spin-polarised G0W0@HSE06 (with r²SCAN+U's spin-orbit coupling added) predicts that Ag3MnNO3F6 [P1] (start: HSE06) has a G0W0(HSE06) quasiparticle gap including SOC of 4.33 eV, a CBM spin splitting (G0W0+SOC, HSE06 starting point) of 0.74 eV and an offset of the lowest unoccupied d level above the conduction band edge from HSE06-based G₀W₀ including spin-orbit coupling of 0.00 eV.
spin-polarised G0W0@HSE06 (with r²SCAN+U's spin-orbit coupling added) gives K2NiN2H2 [C2/m] (start: HSE06) a G0W0(HSE06) quasiparticle gap including SOC of 3.95 eV, a CBM spin splitting (G0W0+SOC, HSE06 starting point) of 0.00 eV and an offset of the lowest unoccupied d level above the conduction band edge from HSE06-based G₀W₀ including spin-orbit coupling of 0.00 eV.
spin-polarised G0W0@HSE06 (with PBEsol+U's spin-orbit coupling added) predicts that VAs2O6 [P-31m] (start: HSE06) has a G0W0(HSE06) quasiparticle gap including SOC of 2.99 eV, a CBM spin splitting (G0W0+SOC, HSE06 starting point) of 0.00 eV and an offset of the lowest unoccupied d level above the conduction band edge from HSE06-based G₀W₀ including spin-orbit coupling of 3.16 eV.
spin-polarised G0W0@HSE06 (with r²SCAN+U's spin-orbit coupling added) gives GeVO3 [R-3] (start: HSE06) a G0W0(HSE06) quasiparticle gap including SOC of 3.07 eV, a CBM spin splitting (G0W0+SOC, HSE06 starting point) of 0.00 eV and an offset of the lowest unoccupied d level above the conduction band edge from HSE06-based G₀W₀ including spin-orbit coupling of 1.49 eV.
spin-polarised G0W0@HSE06 (with PBEsol+U's spin-orbit coupling added) predicts that VTa2O6 [P4_2/mnm] (start: HSE06) has a G0W0(HSE06) quasiparticle gap including SOC of 1.47 eV, a CBM spin splitting (G0W0+SOC, HSE06 starting point) of 0.00 eV and an offset of the lowest unoccupied d level above the conduction band edge from HSE06-based G₀W₀ including spin-orbit coupling of 0.00 eV.
spin-polarised G0W0@HSE06 (with r²SCAN+U's spin-orbit coupling added) gives YNiO3 [P21/c] (start: HSE06) a G0W0(HSE06) quasiparticle gap including SOC of 1.51 eV, a CBM spin splitting (G0W0+SOC, HSE06 starting point) of 0.85 eV and an offset of the lowest unoccupied d level above the conduction band edge from HSE06-based G₀W₀ including spin-orbit coupling of 0.00 eV.
spin-polarised G0W0@HSE06 (with r²SCAN+U's spin-orbit coupling added) gives Cu2ZnMnAs2O8 [C2/m] (start: HSE06) a G0W0(HSE06) quasiparticle gap including SOC of 2.08 eV, a CBM spin splitting (G0W0+SOC, HSE06 starting point) of 0.00 eV and an offset of the lowest unoccupied d level above the conduction band edge from HSE06-based G₀W₀ including spin-orbit coupling of 3.66 eV.
spin-polarised G0W0@HSE06 (with PBEsol+U's spin-orbit coupling added) gives Mo2Ta2Fe3O12 [P1] (start: HSE06) a G0W0(HSE06) quasiparticle gap including SOC of 1.64 eV, a CBM spin splitting (G0W0+SOC, HSE06 starting point) of 0.81 eV and an offset of the lowest unoccupied d level above the conduction band edge from HSE06-based G₀W₀ including spin-orbit coupling of 0.00 eV.
spin-polarised G0W0@HSE06 (with r²SCAN+U's spin-orbit coupling added) predicts that MoTaMn2O6 [R3] (start: HSE06) has a G0W0(HSE06) quasiparticle gap including SOC of 3.41 eV, a CBM spin splitting (G0W0+SOC, HSE06 starting point) of 0.42 eV and an offset of the lowest unoccupied d level above the conduction band edge from HSE06-based G₀W₀ including spin-orbit coupling of 0.00 eV.
spin-polarised G0W0@HSE06 (with r²SCAN+U's spin-orbit coupling added) gives NbCr4Ni3O12 [P1] (start: HSE06) a G0W0(HSE06) quasiparticle gap including SOC of 2.18 eV, a CBM spin splitting (G0W0+SOC, HSE06 starting point) of 1.30 eV and an offset of the lowest unoccupied d level above the conduction band edge from HSE06-based G₀W₀ including spin-orbit coupling of 0.00 eV.